Simulation summary

Calculations on TaMo6 [R-3m] with DFT-PBEsol yield a density of states within about 0.2 eV of the Fermi energy of 0.508 states/eV per atom. With DFT-HSE06, we obtain for the Ba3Sr(100) surface [C2/m] (15.3-Å-thick slab) a density of states within about 0.2 eV of the Fermi energy of 1.042 states/eV per atom. Calculations on the MoGeSi(100) surface [P4/nmm] (6.8-Å-thick slab) with r²SCAN+SOC yield a density of states within about 0.2 eV of the Fermi energy of 0.407 states/eV per atom. With DFT-HSE06, we obtain for the LaAgZn2(001) surface [Pnma] (10.2-Å-thick slab) a density of states within about 0.2 eV of the Fermi energy of 0.581 states/eV per atom. With optPBE-vdW, we obtain for the CrMn2Co(110) surface [P4/mmm] (4.0-Å-thick slab) (remark: doubtful) a density of states within about 0.2 eV of the Fermi energy of 1.030 states/eV per atom, a DOS spin polarization near E_F of -2.39 % and a largest single-site spin moment (m_max) of 2.723 Bohr magnetons. Calculations on the perovskite GdVO3(100) surface (11.2-Å-thick slab) with DFT-PBEsol (remark: not the ground state) yield a density of states within about 0.2 eV of the Fermi energy of 0.736 states/eV per atom, a DOS spin polarization near E_F of 40.61 % and a largest single-site spin moment (m_max) of 6.885 Bohr magnetons. With DFT-PBEsol, we obtain for the D022 MoNi3(100) surface (5.3-Å-thick slab) a density of states within about 0.2 eV of the Fermi energy of 1.164 states/eV per atom. With DFT-HSE06, we obtain for the (010) surface of HfAu5 [C2/m] (7.9 Å film) (remark: doubtful) a density of states within about 0.2 eV of the Fermi energy of 0.332 states/eV per atom. Calculations on the BaZrIr(100) surface [P4/nmm] (14.0-Å-thick slab) with optB88-vdW yield a density of states within about 0.2 eV of the Fermi energy of 1.073 states/eV per atom. With DFT-r2SCAN, we obtain for the (10-11) surface of V3Cr2Al2 [R-3m] (14.3 Å film) (remark: doubtful) a density of states within about 0.2 eV of the Fermi energy of 0.512 states/eV per atom, a DOS spin polarization near E_F of 18.78 % and a largest single-site spin moment (m_max) of 3.583 Bohr magnetons. Calculations on the Pd8AuIn2(001) surface [Immm] (6.0-Å-thick slab) with DFT-HSE06 yield a density of states within about 0.2 eV of the Fermi energy of 0.383 states/eV per atom. Calculations on TiV2C2 [Immm] with DFT-HSE06 yield a density of states within about 0.2 eV of the Fermi energy of 0.284 states/eV per atom. Calculations on CuAuO2 [P6_3/mmc] with r²SCAN+D4 yield a density of states within about 0.2 eV of the Fermi energy of 0.289 states/eV per atom, a DOS spin polarization near E_F of -1.01 % and a largest single-site spin moment (m_max) of 0.900 Bohr magnetons. Calculations on the TiFeCuAl(110) surface [F-43m] (8.3-Å-thick slab) with DFT-PBEsol (remark: doubtful) yield a density of states within about 0.2 eV of the Fermi energy of 0.754 states/eV per atom, a DOS spin polarization near E_F of -8.18 % and a largest single-site spin moment (m_max) of 1.065 Bohr magnetons. With rMS-RPBEl, we obtain for Ni5Cu [P4/mmm] a density of states within about 0.2 eV of the Fermi energy of 1.129 states/eV per atom, a DOS spin polarization near E_F of -71.25 % and a largest single-site spin moment (m_max) of 0.738 Bohr magnetons. Calculations on the YGe(100) surface [Pnma] (15.8-Å-thick slab) with DFT (LDA) yield a density of states within about 0.2 eV of the Fermi energy of 0.629 states/eV per atom. With r²SCAN+D3(BJ)-ATM+SOC, we obtain for the SrMg2SnSi(100) surface [I4mm] (9.2-Å-thick slab) a density of states within about 0.2 eV of the Fermi energy of 0.383 states/eV per atom. With DFT-r2SCAN, we obtain for a (110) film of IrIn2 (t ≈ 9 Å, outermost In atoms replaced with Zn) (remark: doubtful) a density of states within about 0.2 eV of the Fermi energy of 0.482 states/eV per atom. With rev-vdW-DF2, we obtain for the Mg3Au4Zn(110) surface [P4/mmm] (11.5-Å-thick slab) (remark: doubtful) a density of states within about 0.2 eV of the Fermi energy of 0.349 states/eV per atom. With SOGGA, we obtain for the LaRhSi2(001) surface [Cmcm] (6.3-Å-thick slab) a density of states within about 0.2 eV of the Fermi energy of 0.568 states/eV per atom. With DFT (LDA), we obtain for the Fe2CoNi(11-20) surface [R3m] (6.2-Å-thick slab) (remark: doubtful: the cells may differ in a second way, such as a distortion that only some of them made, so their differences needn't come from the stated change) a density of states within about 0.2 eV of the Fermi energy of 1.172 states/eV per atom and a DOS spin polarization near E_F of -64.78 %. Calculations on the (110) surface of Ti3PN [Cmcm] (12.1 Å film) with DFT-r2SCAN yield a density of states within about 0.2 eV of the Fermi energy of 0.614 states/eV per atom. Calculations on Pu2Rh2In [P4/mbm] with DFT-HSE06 yield a density of states within about 0.2 eV of the Fermi energy of 0.343 states/eV per atom, a DOS spin polarization near E_F of -7.20 % and a largest single-site spin moment (m_max) of 4.681 Bohr magnetons. Calculations on Y3ScIr4 [P4/mmm] with DFT-PBEsol (remark: doubtful) yield a density of states within about 0.2 eV of the Fermi energy of 0.341 states/eV per atom. Calculations on the AgCu2Al4(10-11) surface [R-3m] (12.0-Å-thick slab) with DFT (LDA) yield a density of states within about 0.2 eV of the Fermi energy of 0.361 states/eV per atom. Calculations on TiMoSe4 [Cm] with vdW-DF3-opt2 yield a density of states within about 0.2 eV of the Fermi energy of 0.616 states/eV per atom. Calculations on the CaYRh2(110) surface [P4/mmm] (4.8-Å-thick slab) with DFT-HSE06 yield a density of states within about 0.2 eV of the Fermi energy of 0.359 states/eV per atom. With DFT-HSE06, we obtain for the Ti3Bi(101) surface [I4/mcm] (11.8-Å-thick slab) a density of states within about 0.2 eV of the Fermi energy of 0.510 states/eV per atom. With HSEsol, we obtain for the MnFe3CoNi(110) surface [P4mm] (6.9-Å-thick slab) a density of states within about 0.2 eV of the Fermi energy of 0.258 states/eV per atom, a DOS spin polarization near E_F of -25.66 % and a largest single-site spin moment (m_max) of 3.996 Bohr magnetons. Calculations on LaCo2 [P6/mmm] with DFT-r2SCAN yield a density of states within about 0.2 eV of the Fermi energy of 0.619 states/eV per atom, a Fermi-surface average of v_F of 4.053 10⁵ m/s, a DOS spin polarization near E_F of -5.95 % and a largest single-site spin moment (m_max) of 1.605 Bohr magnetons. With r²SCAN+D3(BJ)-ATM, we obtain for the Ti4Mo(110) surface [I4/m] (10.1-Å-thick slab) a density of states within about 0.2 eV of the Fermi energy of 1.366 states/eV per atom. With DFT-r2SCAN, we obtain for the BaMgAgGa(11-20) surface [R3m] (4.7-Å-thick slab) a density of states within about 0.2 eV of the Fermi energy of 0.702 states/eV per atom.